DFT results

We ran r2SCAN on a monoclinic Ba3Si4P6(001) slab (space group P21/m) (terminated by 2 P over Ba) and found that its tensile surface stress averaged over directions is 1.1 N/m.
When the (001) surface plane of monoclinic scandium zirconium oxide (Sc6Zr2O) (space group C2/m) (terminated by a half-occupied layer of O over 2 Sc) is calculated with r2SCAN, the tensile surface stress averaged over directions is -0.6 N/m.
When the (101) surface of Sr2IrO4 (space group I41/acd) (ending in O over SrO and Ir) is calculated with r2SCAN, the tensile surface stress averaged over directions is 1.3 N/m.
When a Chevrel-phase KMo6S8(10-11) slab (terminated by a half-occupied layer of K over S) is calculated with r2SCAN, the tensile surface stress averaged over directions is 0.2 N/m.